Computed values

Crystal & Space group & System & Method & Remark & E$_{vac}$ − E$_{CBM}$ [eV] \\
\hline
orthorhombic MgSiN2 & Pna21 & (100) surface, 10.6 Å film & PBE+D3 & - & 2.65 \\
1T-PtSe2 & P-3m1 & sheet, 2 layers & r2SCAN & - & 4.69 \\
GeSi$_5$(010) & Imm2 & H-capped slab of thickness 11.6 Å & LDA & - & 3.84 \\
InBiSb4Se6Te3 & - & sheet & PBE+D3(BJ) & doubtful & 4.73 \\
SnGe2SeTe2 & P3m1 & (11-20) surface, 4.2 Å film & HSE06@PBE & - & 3.80 \\
ScIn$_2$Cu$_3$O$_6$(010) & C2/m & 14.8 Å thick film & PBEsol & - & 3.70 \\
Ge(001) & - & H-capped slab of thickness 13.0 Å & PBE & - & 3.99 \\
In$_4$NP$_2$As(11-20) & R3m & 6.1 Å thick film & RPBE & - & 4.11 \\
Al$_4$P$_2$AsSb(11-20) & R3m & 4.0 Å thick film & HSEsol & - & 3.58 \\
InAlPSb(11-20) & R3m & 8.5 Å thick film & HSE06@PBE & - & 3.69 \\
VCrP$_2$Se$_8$ & C2 & 2D slab, 2-layer slab & HSE06 & doubtful: this k-mesh is coarse for a metal & 4.64 \\
2H-WTe2 & P63/mmc & sheet, 2 layers & HSEsol & - & 3.62 \\
ordered CdSe$_{0.5}$Te$_{0.5}$(11-20) & P3m1 & 11.0 Å thick film & PBEsol & - & 4.11 \\
InGaAsSb(11-20) & P3m1 & 8.7 Å thick film & PBE & - & 3.96 \\
rutile GeO$_2$(100) & - & 11.1 Å thick film & PBEsol & - & 6.26 \\
AlBNP(11-20) & P3m1 & 6.3 Å thick film & PBEsol & - & 3.48 \\